formula  symmetry  system  method  result
cassiterite (SnO₂)  -  uniaxial strain ε = +0.75% along [100]  rigid-ion Morse (force field)  E(ε) − E(0) 0.381 meV atom⁻¹; uniaxial normal stress (compression negative) 1.356 GPa
rubidium zirconium selenide (Rb₄ZrSe₄)  P4̄3m, no. 215  +1% equibiaxial strain in (110)  DFT-PBEsol  E(ε) − E(0) 0.553 meV atom⁻¹; average in-plane stress (tensile positive) 0.255 GPa
Cd2MnS3  Imm2  +2.25% uniaxial strain along [010]  CHGNet 0.3.0+D3(BJ) (machine-learned potential)  E(ε) − E(0) 0.656 meV atom⁻¹; uniaxial normal stress (compression negative) 0.443 GPa
indium gallium aluminum nitride (In₂Ga₃Al₃N₈)  Pm, no. 6  +1.12% shear deformation between [001] and [010]  MACE-MPA-0 (machine-learned potential)  E(ε) − E(0) 0.328 meV atom⁻¹; shear component of the stress tensor 0.762 GPa
tin magnesium oxide (SnMgO₂)  -  free-standing 2D crystal, +1.5% uniaxial strain along the shortest lattice vector  DFT-PBE  E(ε) − E(0) 0.734 meV atom⁻¹; uniaxial stress (tension positive) 0.441 N/m
Ga5AlN6  Cm  +2.4% biaxial strain in the (010) plane, other dimensions held  SevenNet-l3i5 (machine-learned potential)  E(ε) − E(0) 17.21 meV atom⁻¹; average in-plane stress (tensile positive) 9.561 GPa
Al₃NPAs  P3m1, no. 156  uniaxial strain ε = -0.75% along [0001]  DFT-PBE  E(ε) − E(0) 0.440 meV atom⁻¹; uniaxial normal stress (compression negative) -1.012 GPa
wurtzite CdS  -  +1.2% equibiaxial strain in (0001)  Stillinger-Weber (force field)  E(ε) − E(0) 3.034 meV atom⁻¹; average in-plane stress (tensile positive) 1.601 GPa
GeSi₂O₆  C2, no. 5  uniaxial strain ε = +0.5% along [010]  DFT-PBE  E(ε) − E(0) -0.001 meV atom⁻¹; uniaxial normal stress (compression negative) 0.339 GPa
Sn2Cd2Se3Te  Pmmm  +0.75% biaxial strain in the (001) plane  PET-OMAD-S (machine-learned potential)  E(ε) − E(0) 0.823 meV atom⁻¹; average in-plane stress (tensile positive) 0.675 GPa
calcium thallium silicide (CaTl₂Si₂)  P4mm, no. 99  +1% equibiaxial strain in (110)  DFT-PBEsol  E(ε) − E(0) 1.154 meV atom⁻¹; average in-plane stress (tensile positive) 0.655 GPa
MoReS2Se2  -  sheet, +3% uniaxial strain in its plane, at right angles to a shortest lattice vector  PET-MAD-S 1.6 (machine-learned potential)  E(ε) − E(0) 4.890 meV atom⁻¹; uniaxial stress (tension positive) 1.809 N/m